Within r2SCAN on r2SCAN+rVV10 geometries, the adsorbed product of the step N-H* + GaMe3 → N-GaMe2* + CH4 on NH-terminated TiN(111) (1 ML of NH on the sites of the next N layer) (adsorbate coverage of 1.08 per nm²) (remark: an idealized termination; the product may have lower forms) is found to have a work function of the adsorbate-covered surface of 3.20 eV.

Within r2SCAN on r2SCAN+rVV10 geometries, intact adsorbed Ta(NtBu)(NEt2)3 on TiSi₂(001) (Strukturbericht C54, clean surface) (adsorbate coverage of 0.64 per nm²) (remark: the thin slab distorts; the surface is metastable, as it has a lower form; partly dissociated, with a bond stretched by over 18%; at best metastable, as a reacted form is lower; a bond of the surface opens) is found to have a work function of the adsorbate-covered surface of 3.08 eV.

Reacted Mo(NtBu)2(NMe2)2 (turned into C12H31MoN4 (with H from the slab, with no bond to the surface)) on Ru(0001) with one fcc-bound H atom per top-layer Ru atom (adsorbate coverage of 0.63 per nm²) was studied in r2SCAN on r2SCAN+rVV10 geometries (remark: other products may be lower), where its work function of the adsorbate-covered surface equals 3.08 eV.

Within r2SCAN on r2SCAN+rVV10 geometries, reacted SiH2Cl2 (split into Cl2Si (on Pt) and 2 × H (on Pt)) on pristine platinum (111) substrate (adsorbate coverage of 0.94 per nm²) (remark: other products may be lower) is found to have a work function of the adsorbate-covered surface of 5.66 eV.

Intact adsorbed SiH3(NMe2) on p(2×2)-O/Ir(111) (0.25 ML, fcc hollow) (adsorbate coverage of 0.98 per nm²) was studied in r2SCAN on r2SCAN+rVV10 geometries (remark: at best metastable, as a reacted form is lower), where its work function of the adsorbate-covered surface equals 4.64 eV.

Within r2SCAN on r2SCAN+rVV10 geometries, the adsorbed product of the step N2H4 → NHNH2* + H* (N2H4 dissociates at a bond to H) on pristine tungsten (110) substrate (adsorbate coverage of 0.88 per nm²) (remark: the product may have lower forms) is found to have a work function of the adsorbate-covered surface of 4.01 eV.

Within r2SCAN on r2SCAN+rVV10 geometries, reacted SiH2(NHtBu)2 (split into C8H21N2Si (on Mo) and H (on Mo)) on pristine molybdenum (110) substrate (adsorbate coverage of 0.65 per nm²) (remark: other products may be lower) is found to have a work function of the adsorbate-covered surface of 3.47 eV.

Within r2SCAN on r2SCAN+rVV10 geometries, the adsorbed product of the step Ti(NMe2)4 → Ti(NMe2)3* + NMe2* on bare Ni(111) (coverage 1.20 per nm²) (remark: the product may have lower forms) is found to have a work function of the adsorbate-covered surface of 3.24 eV.

Within r2SCAN on r2SCAN+rVV10 geometries, reacted F2 (split into 2 × F (on Pd)) on pristine palladium (111) substrate (adsorbate coverage of 0.95 per nm²) (remark: other products may be lower) is found to have a work function of the adsorbate-covered surface of 5.74 eV.

Within r2SCAN on r2SCAN+rVV10 geometries, intact adsorbed HO2 on bare Cu(111) (coverage 1.14 per nm²) (remark: at best metastable, as a reacted form is lower) is found to have a work function of the adsorbate-covered surface of 4.65 eV.